Pt4CuAl3 (Fmmm)
functional: SG4
remark: doubtful: it includes the strain energy of another functional's geometry
enthalpy of formation: -0.85 eV per atom

ZrTi2Ir (Ama2, #40)
functional: HSE06
remark: doubtful: it includes the strain energy of another functional's geometry
enthalpy of formation: -0.51 eV per atom

Zr3TaTe8 (R-3m, #166), nanosheet, layer count 1
functional: PET-MAD-S 1.6 (machine-learned potential)
remark: doubtful: it includes the strain energy of another functional's geometry
enthalpy of formation: -0.87 eV per atom

V9Te2Se6 (P1, #1)
functional: HSE06
remark: doubtful: it includes the strain energy of another functional's geometry
enthalpy of formation: -0.68 eV per atom